DFT results

compound; space group; functional; result
CrPd2Pt; I-4m2, No. 119; r2SCAN; sizes of spin moments (with spin-orbit coupling, Cr) 3.24 μB
BaFeNpO5; C2/c; r2SCAN+U; "sizes of spin moments (with spin-orbit coupling, Fe) 3.32 μB; sizes of spin moments (with spin-orbit coupling, Np) 1.03 μB; net spin moment (with spin-orbit coupling) 4.94 μB per formula unit"
K2UPuS4; P2/m, No. 10; r2SCAN+rVV10; "sizes of spin moments (with spin-orbit coupling, U) 2.32 μB; sizes of spin moments (with spin-orbit coupling, Pu) 4.67 μB; net spin moment (with spin-orbit coupling) 7.73 μB per formula unit"
Rb3NpGe2O8; C2/m; r2SCAN+U; "sizes of spin moments (with spin-orbit coupling, Np) 1.69 μB; net spin moment (with spin-orbit coupling) 1.88 μB per formula unit"
TlAgMnCl6; P312, No. 149; r2SCAN+U+rVV10; sizes of spin moments (with spin-orbit coupling, Mn) 4.48 μB
Ca2CrHfO6; P21/c; r2SCAN+U; "sizes of spin moments (with spin-orbit coupling, Cr) 1.71 μB; net spin moment (with spin-orbit coupling) 2.00 μB per formula unit"
Cs3TlMn2Br8; P-3m1, No. 164; r2SCAN+U+rVV10; sizes of spin moments (with spin-orbit coupling, Mn) 4.37 μB
NpSnCl6; R-3, No. 148; r2SCAN+U; "sizes of spin moments (with spin-orbit coupling, Np) 2.74 μB; net spin moment (with spin-orbit coupling) 2.87 μB per formula unit"
EuSnP; P4/nmm, No. 129; r2SCAN+rVV10; "sizes of spin moments (with spin-orbit coupling, Eu) 6.62 μB; net spin moment (with spin-orbit coupling) 6.66 μB per formula unit"
Sr3Y2BiCu3FeO12; Amm2; r2SCAN+U; "sizes of spin moments (with spin-orbit coupling, Cu) 0.60 μB; sizes of spin moments (with spin-orbit coupling, Fe) 3.71 μB; net spin moment (with spin-orbit coupling) 4.00 μB per formula unit"
YbRe3O12; P63/m, No. 176; r2SCAN; "sizes of spin moments (with spin-orbit coupling, Yb) 0.88 μB; net spin moment (with spin-orbit coupling) 0.91 μB per formula unit"
GdInTeSe; R3m; r2SCAN+rVV10; sizes of spin moments (with spin-orbit coupling, Gd) 6.98 μB